DFT results

Q: What does r2SCAN-D4//ωB97X-D3(BJ) give for the gas-phase DEA reaction ZnHCl + e⁻ → ZnH + Cl⁻ (remark: not checked against measurements)?
A: The 0 K thermochemical threshold energy is 1.03 eV.

Q: What does PBE0-D3(BJ)//ωB97X-D3(BJ) give for the gas-phase dissociative electron attachment e⁻ + SiMe3F → SiMe3⁻ + F (remark: not checked against measurements)?
A: The 0 K thermochemical threshold energy is 5.89 eV.

Q: What does r2SCAN-D4//ωB97X-D3(BJ) give for the gas-phase dissociative electron attachment e⁻ + Me2C=CH2 → CH3C(CH)CH3 + H⁻ (parent molecule: isobutene) (remark: not checked against measurements)?
A: The 0 K thermochemical threshold energy is 3.88 eV.

Q: What does B2GP-PLYP-D3(BJ)//ωB97X-D3(BJ) give for the gas-phase dissociative electron attachment e⁻ + GaH2(NMe2) → GaH2 + NMe2⁻ (remark: not checked against measurements)?
A: The 0 K thermochemical threshold energy is 3.06 eV.

Q: What does B2GP-PLYP-D3(BJ)//ωB97X-D3(BJ) give for the gas-phase ion-pair formation e⁻ + SnMeBr → SnMe⁺ + Br⁻ + e⁻ (remark: not checked against measurements)?
A: The 0 K thermochemical threshold energy is 6.96 eV.

Q: What does PBE0-D3(BJ)//ωB97X-D3(BJ) give for the gas-phase dissociative ionization e⁻ + PMe2(OSiMe3) → PMe(OSiMe3) + CH3⁺ + 2 e⁻ (remark: not checked against measurements)?
A: The 0 K thermochemical threshold energy is 12.97 eV.

Q: What does r2SCAN-D4//ωB97X-D3(BJ) give for the gas-phase dissociative electron attachment e⁻ + toluene → C7H7⁻ (SMILES Cc1[c]cccc1) + H (remark: not checked against measurements)?
A: The 0 K thermochemical threshold energy is 3.68 eV.

Task: estimate the PBE0-D3(BJ)//ωB97X-D3(BJ) result for loss of neutral OH on electron ionization of gas-phase Li(OH) to leave Li⁺ and 2 free electrons (remark: not checked against measurements).
Answer: 0 K thermochemical threshold energy 9.67 eV

Task: estimate the r2SCAN-D4//ωB97X-D3(BJ) result for the dissociative (e,2e) reaction of gas-phase ZrI yielding Zr⁺ and atomic I (remark: not checked against measurements; includes a large, rough spin-orbit shift; a ground state's spin is unsure; an atom's spin-orbit lowering may be too small).
Answer: 0 K thermochemical threshold energy 10.02 eV

Task: estimate the r2SCAN-D4//ωB97X-D3(BJ) result for the gas-phase dissociative ionization e⁻ + HfCpCl3 → HfCpCl2⁺ + Cl + 2 e⁻ (remark: not checked against measurements).
Answer: 0 K thermochemical threshold energy 11.85 eV

Task: estimate the B2GP-PLYP-D3(BJ)//ωB97X-D3(BJ) result for the gas-phase dissociative electron attachment e⁻ + MoCl3(NEt2) → MoCl2(NEt2)⁻ + Cl (remark: not checked against measurements).
Answer: 0 K thermochemical threshold energy 2.38 eV

Task: estimate the ωB97M-V//ωB97X-D3(BJ) result for the gas-phase dissociative electron attachment e⁻ + Zn(SMe) → Zn + SMe⁻ (remark: not checked against measurements).
Answer: 0 K thermochemical threshold energy -0.89 eV

Q: What does r2SCAN-D4//ωB97X-D3(BJ) give for the gas-phase dissociative ionization e⁻ + RuO3F2 → RuO3F + F⁺ + 2 e⁻ (remark: not checked against measurements; the double hybrid and the other functionals disagree)?
A: The 0 K thermochemical threshold energy is 19.80 eV.

Task: estimate the B2GP-PLYP-D3(BJ)//ωB97X-D3(BJ) result for the gas-phase dissociative ionization e⁻ + ZnMe(tBu) → ZnMe⁺ + tBu + 2 e⁻ (remark: not checked against measurements).
Answer: 0 K thermochemical threshold energy 9.77 eV

Task: estimate the B2GP-PLYP-D3(BJ)//ωB97X-D3(BJ) result for e + Rh(PF3)2 → PF3 + Rh(PF3)+ + 2e (dissociative ionization, gas phase) (remark: not checked against measurements).
Answer: 0 K thermochemical threshold energy 9.55 eV

Q: What does PBE0-D3(BJ)//ωB97X-D3(BJ) give for the gas-phase DEA reaction WF3Cl3 + e⁻ → WF2Cl3 + F⁻ (remark: not checked against measurements)?
A: The 0 K thermochemical threshold energy is 0.80 eV.

Task: estimate the PBE0-D3(BJ)//ωB97X-D3(BJ) result for the gas-phase dissociative electron attachment e⁻ + Ti(C5Me5)(OMe)2 → Ti(C5Me5)(OMe) + OCH3⁻ (remark: not checked against measurements).
Answer: 0 K thermochemical threshold energy 2.95 eV

Task: estimate the PBE0-D3(BJ)//ωB97X-D3(BJ) result for the gas-phase dissociative ionization e⁻ + ScCl2(NEtMe) → ScCl(NEtMe) + Cl⁺ + 2 e⁻ (remark: not checked against measurements).
Answer: 0 K thermochemical threshold energy 18.24 eV

Task: estimate the CCSD(T)//ωB97X-D3(BJ) result for the gas-phase electron-impact dissociative ionization e + AlH(NH2) → Al(NH2)⁺ + H + 2e (remark: not checked against measurements).
Answer: 0 K thermochemical threshold energy 10.22 eV

Q: What does B2GP-PLYP-D3(BJ)//ωB97X-D3(BJ) give for the gas-phase dissociative electron attachment e⁻ + Ru(PhEt)(dmbd) → Ru(dmbd)⁻ + PhEt (PhEt: ethylbenzene, dmbd: 2,3-dimethylbutadiene) (remark: not checked against measurements)?
A: The 0 K thermochemical threshold energy is 3.25 eV.

Task: estimate the B2GP-PLYP-D3(BJ)//ωB97X-D3(BJ) result for the gas-phase dissociative electron attachment e⁻ + Ru(allyl)I(CO) → Ru(allyl)I⁻ + CO (remark: not checked against measurements).
Answer: 0 K thermochemical threshold energy 0.43 eV

Q: What does r2SCAN-D4//ωB97X-D3(BJ) give for the gas-phase dissociative electron attachment e⁻ + FeOCl2 → FeOCl + Cl⁻ (remark: not checked against measurements; the double hybrid and the other functionals disagree; a ground state's spin is unsure)?
A: The 0 K thermochemical threshold energy is -0.67 eV.

Task: estimate the CCSD(T)//ωB97X-D3(BJ) result for the gas-phase ion-pair formation e⁻ + GeMeBr3 → GeMeBr2⁺ + Br⁻ + e⁻ (remark: not checked against measurements).
Answer: 0 K thermochemical threshold energy 7.56 eV

Task: estimate the CCSD(T)//ωB97X-D3(BJ) result for the gas-phase dissociative ionization e⁻ + AlHBr2 → AlBr2 + H⁺ + 2 e⁻ (remark: not checked against measurements).
Answer: 0 K thermochemical threshold energy 17.12 eV